First-principles data

According to PBEsol on HSE06 geometries, the mean line of the regular Ga atoms inside the β-Ga2O3 in a stack of a-SiO2/(010) β-Ga2O3 heterostructure (remark: one small model of the interface) has a spread (standard deviation) of initial-state 2p core-level shifts among gallium atoms of 0.16 eV.

According to PBEsol on HSE06 geometries, the mean line of the regular Ga atoms inside the Al0.25Ga0.75N in a stack of SiO2 on polar Al0.25Ga0.75N surfaces (remark: one small model of the interface) has a spread (standard deviation) of initial-state 2p core-level shifts among gallium atoms of 0.10 eV.